Calculated properties

| formula | system | method | remark | zero-point energy of the transition state minus that of the reactant state, with hydrogen [eV] | zero-point energy correction to the forward activation energy, with deuterium [eV] | ΔE_ZPE,rev (H) [eV] | ΔZPE of the reverse barrier with deuterium [eV] | ZPE correction to the reaction energy (H) [eV] | change in reaction energy due to zero-point energy, deuterated [eV] |
|---|---|---|---|---|---|---|---|---|---|
| Si dangling bond (backed by one Ge, one O and one Si) near the interface of HfO2/SiO2 on Si0.75Ge0.25(001) strained to Si | 0.6 Å into the Si0.75Ge0.25 from interface 1, the upper (001) face of Si0.75Ge0.25 against SiO2, total charge 0, reaction: Si-H → bare Si + H in a nearby bond | r2SCAN meta-GGA | one path at one site in one model; only H's modes are counted; the same calculation in HSE06 missed its lab check | -0.078 | -0.055 | -0.059 | -0.041 | -0.019 | -0.013 |
| near-interface Ge dangling bond (back bonds: 2 Ge, 1 O) in GeO2 on Ge(001) | 0.9 Å into the Ge from interface 1, total charge 0, reaction: Ge-H + HF → Ge-F + H2 | r2SCAN meta-GGA | one path at one site in one model; only H's modes are counted, with one too many at the saddle; not checked against measurements | -0.087 | -0.061 | 0.027 | 0.019 | -0.113 | -0.080 |
| V_O defect in the interface region of a-SiO2 on a-InGaZnO4 | 2.2 Å into the amorphous InGaZnO4 from interface 1, total charge 0, reaction: the O vacancy + H2 → 2 H on its cations | r2SCAN meta-GGA | one path at one site in one model; may include a change elsewhere in the stack; only H's modes are counted; not checked against measurements | -0.082 | -0.058 | -0.057 | -0.040 | -0.025 | -0.018 |
| an O vacancy near the interface of amorphous HfO2 on amorphous In3GaZn2O8 | 2.0 Å into the amorphous HfO2 from interface 1, total charge +1, reaction: H in the O vacancy → the vacancy + H on a nearby anion | r2SCAN meta-GGA | one path at one site in one model; may include a change elsewhere in the stack; the products have a lower arrangement; only H's modes are counted; not checked against measurements | -0.039 | -0.028 | -0.168 | -0.119 | 0.128 | 0.091 |
| N dangling bond (backed by three Ga) near the interface of Si3N4 on the polar faces of GaN | 0.8 Å into the GaN from interface 2, the N face, (000-1), of GaN against Si3N4, total charge +1, reaction: N-H + H on an anion → bare N + H2 | r2SCAN meta-GGA | one path at one site in one model; more than one step, with one saddle converged; only H's modes are counted; not checked against measurements | -0.280 | -0.198 | -0.024 | -0.017 | -0.256 | -0.181 |
| As_2O≡Ga• near Al2O3 on cation-terminated In0.5Ga0.5As(001) | 0.5 Å into the In0.5Ga0.5As from interface 2, the lower cation-terminated (001) face of In0.5Ga0.5As against Al2O3, total charge 0, reaction: Ga-H → bare Ga + H in a nearby bond | r2SCAN meta-GGA | one path at one site in one model; the bonds that change differ from those named; the products have a lower arrangement; only H's modes are counted, with one too many at the saddle; not checked against measurements | -0.067 | -0.048 | -0.070 | -0.049 | 0.003 | 0.002 |
| (110) silicon with a SiO2 overlayer | Si dangling bond (backed by three Si, a centre of the Pb family) near the interface, 0.9 Å into the Si from interface 1, total charge 0, reaction: Si• + H2 → Si-H + H | r2SCAN meta-GGA | one path at one site in one model; the released atom ends up bonded, not free; only H's modes are counted; the same calculation in HSE06 missed its lab check | -0.120 | -0.085 | -0.162 | -0.114 | 0.042 | 0.030 |
| defect-free O site near the all-amorphous interface of Al2O3 on InGaZnO4 | 6.6 Å into the amorphous InGaZnO4 from interface 2, total charge +1, reaction: O-H → H on another O, sought towards the channel's middle | r2SCAN meta-GGA | one path at one site in one model; may include a change elsewhere in the stack; the products have a lower arrangement; only H's modes are counted; not checked against measurements | -0.139 | -0.098 | -0.124 | -0.088 | -0.015 | -0.011 |
| V_O defect in the interface region of a-HfO2 on a-InGa3Zn2O8 | 1.7 Å into the amorphous InGa3Zn2O8 from interface 2, total charge +2, reaction: H in the O vacancy + H on a nearby anion → the vacancy + H2 | r2SCAN meta-GGA | one path at one site in one model; only H's modes are counted; not checked against measurements | -0.142 | -0.100 | -0.065 | -0.046 | -0.077 | -0.054 |
| V_O defect in the interface region of a-Al2O3 on a-InGa3Zn2O8 | 1.1 Å into the amorphous InGa3Zn2O8 from interface 1, total charge +1, reaction: H in the O vacancy → the vacancy + H on a nearby anion | r2SCAN meta-GGA | one path at one site in one model; only H's modes are counted; not checked against measurements | -0.055 | -0.039 | -0.178 | -0.126 | 0.123 | 0.087 |
| a Ge dangling bond (backed by two Si and one Ge) near the interface of SiO2 on relaxed Si0.5Ge0.5(001) | 0.9 Å into the Si0.5Ge0.5 from interface 1, total charge 0, reaction: Ge• + H2O → Ge-OH + H | r2SCAN meta-GGA | one path at one site in one model; the released atom ends up bonded, not free; the products have a lower arrangement; only H's modes are counted; not checked against measurements | -0.220 | -0.156 | -0.080 | -0.057 | -0.140 | -0.099 |
| a Si dangling bond (backed by two N and one O) near the interface of Si2N2O on Si(001) | 3.4 Å into the amorphous Si2N2O from interface 2, total charge 0, reaction: Si• + H2 → Si-H + H | r2SCAN meta-GGA | one path at one site in one model; the released atom ends up bonded, not free; the products have a lower arrangement; only H's modes are counted; not checked against measurements | -0.124 | -0.088 | -0.194 | -0.137 | 0.070 | 0.050 |
| a Si dangling bond (backed by three C) near the interface of nitrided SiO2 on the polar faces of 4H-SiC | 0.7 Å into the 4H-SiC from interface 1, the Si face, (0001), of 4H-SiC against nitrided SiO2, total charge +1, reaction: Si-H → bare Si + H in a nearby bond | r2SCAN meta-GGA | one path at one site in one model; only H's modes are counted, with one too many at the saddle; the same calculation in HSE06 missed its lab check | 0.029 | 0.020 | 0.008 | 0.006 | 0.021 | 0.015 |
| an O vacancy near the interface of orthorhombic HfO2(100) on amorphous SiO2 | 0.7 Å into the orthorhombic HfO2 from interface 1, total charge 0, reaction: among the atoms of the O vacancy + H2, a step that breaks O-Si and forms Hf-O and Hf-H | r2SCAN meta-GGA | one path at one site in one model; a more direct path may be much lower; the start was held apart, and is no minimum; a doubtful saddle; no saddle lies above both ends; only H's modes are counted; not checked against measurements | 0.000 | 0.000 | -0.035 | -0.024 | 0.035 | 0.024 |
| V_O near the a-HfO2/1L-WSe2 interface | 3.2 Å into the amorphous HfO2 from interface 1, total charge +1, reaction: H in the O vacancy → the vacancy + H on a nearby anion | r2SCAN+rVV10 | one path at one site in one model; an end point may not be fully relaxed; only H's modes are counted; not checked against measurements | 0.059 | 0.042 | -0.039 | -0.028 | 0.098 | 0.070 |
| threefold-coordinated Si atom bonded to two Si and one O, close to the interface of HfO2/SiO2 on Si(001) | 0.5 Å into the Si from interface 4, the lower (001) face of Si against SiO2, total charge +1, reaction: Si-H + H in a bond of the channel → bare Si + H2 | r2SCAN meta-GGA | one path at one site in one model; only H's modes are counted; the same calculation in HSE06 missed its lab check | -0.080 | -0.057 | -0.038 | -0.027 | -0.042 | -0.030 |